Calculated properties

Within MACE-MPA-0 (machine-learned potential), monoclinic RuPdNi₂Ge₄ (ruthenium palladium nickel germanide) (Pm) (under biaxial strain of +0.5% in the (001) plane) is found to have an E(ε) − E(0) of 0.398 meV/atom and an avg. in-plane stress (+ = tension) of 0.858 GPa. rhombohedral Ag₂ClBr (R3̄m) (under biaxial strain of +1.5% in the (0001) plane) was studied in PET-OMat-S (machine-learned potential), where its E(ε) − E(0) equals 1.342 meV/atom and its avg. in-plane stress (+ = tension) equals 0.613 GPa.